ordered Hg0.25Mg0.75Se0.5Te0.5 in R3m, rhombohedral / DFT (PBEsol) / electron effective mass: 0.09 m_e
ordered Mg0.5Hg0.5S0.25Te0.75 in R3m, rhombohedral / SevenNet-l3i5 (machine-learned potential) / volume: 33.1 Å³/atom
Y4CSn2 in I4/mmm, tetragonal / DFT (PBEsol) / formation energy: -0.76 eV/atom
Y2Al3Si2 in C2/m, monoclinic / DFT (PBEsol) / bulk modulus: 93 GPa
MgLa2SiO6 in R-3, rhombohedral, (0001) plane strained biaxially by -1.2% / HSE06+BSE / refractive index at 589 nm with excitons: 2.140
ordered Hf0.25Ti0.75Si0.5Ge0.5 in Pm, monoclinic / r2SCAN meta-GGA / lattice constant a: 5.105 Å / lattice constant b: 3.716 Å / lattice constant c: 6.717 Å / density: 6.823 g/cm³ / mean distance to the nearest neighbour: 2.547 Å / β of the conventional cell: 90.55 °
MoFe4Au in F-43m, +2% biaxial strain in the (001) plane / MACE-MPA-0 (machine-learned potential) / energy relative to the unstrained cell: 8.969 meV/atom / mean in-plane stress, positive in tension: 5.433 GPa
Al6NP4As in P3m1 / HSE06 hybrid DFT / theoretical band gap: 1.00 eV
Ca8Co in Fm-3m, cubic / HISS / shear modulus (Hill average): 8.46 GPa / Young's modulus (Hill average): 21.87 GPa / elastic constant C11: 23.15 GPa / elastic constant C12: 14.82 GPa / elastic constant C44: 13.54 GPa / Poisson's ratio (Hill average): 0.293
InSbS2 in R3m, +1.5% biaxial strain in the (0001) plane / r2SCAN50 / theoretical band gap: 2.15 eV
Ce3Co2Zn2 in C2/m, monoclinic, under an applied pressure of 9 GPa / r2SCAN meta-GGA / longest distance from Ce to its first shell of neighbours: 2.956 Å / change in volume: -13.62 %
C5H3I2N in Fmm2, at 2 GPa / HSE06+D3 / theoretical smallest direct gap: 4.275 eV / hole mass (harmonic mean over directions): 0.808 m_e
ScBiO4 in Cmmm, orthorhombic, under an applied pressure of 6 GPa / LMBJ / theoretical band gap: 2.22 eV
cadmium tin arsenide (CdSnAs2) in Cm, monoclinic / PBEsol+D3 / density of states within about 0.2 eV of the Fermi level: 0.191 states/eV per atom / mean Fermi velocity: 3.679 10⁵ m/s
Sr4In2Hg6Sn3Ge5 in Fmm2 / PET-MAD-S 1.6 (machine-learned potential) (remark: without LO-TO splitting) / highest zone-center phonon: 199 cm-1
Cu2WO5 in C2/m, monoclinic / DFT (PBEsol) / magnetic moment: 0.00 μB/atom
ordered ZrCuGe0.5Si0.5Sb in P-4m2, tetragonal / DFT (PBEsol) / bulk modulus: 115 GPa
CuBi2O6 in C2 / DFT (PBEsol) / volume: 13.0 Å³/atom
Mg6Cd2Zn4Te3Se9 in Pm, on the lattice of Mg6Cd2Zn4Te3S9 / r2SCAN meta-GGA / onset of strong absorption (10 per μm): 3.351 eV / reflectance at 589 nm: 20.83 % / refractive index at 589 nm: 2.677 / extinction coefficient at 589 nm: 0.061 / refractive index at 193 nm: 2.354 / extinction coefficient at 193 nm: 2.111
Hf2PdPtGe2 in Pmc21, orthorhombic / DFT (PBEsol) / volume: 16.5 Å³/atom
TaW6Al in R-3m / r2SCAN meta-GGA / density of states within about 0.2 eV of the Fermi level: 0.571 states/eV per atom / shear modulus (Hill average): 112.0 GPa / Young's modulus (Hill average): 295.6 GPa / elastic constant C11: 445.2 GPa / elastic constant C12: 205.5 GPa / elastic constant C13: 173.7 GPa
CaFePtSi2 in I-4m2, tetragonal / r2SCAN meta-GGA / formation energy: -0.68 eV/atom
SrMgSb in I4/mmm, tetragonal / DFT-LDA / volume: 28.0 Å³/atom
Zr5Ru4Co in P4/mmm, tetragonal, under an applied pressure of 6 GPa / DFT-LDA / theoretical band gap: 0.00 eV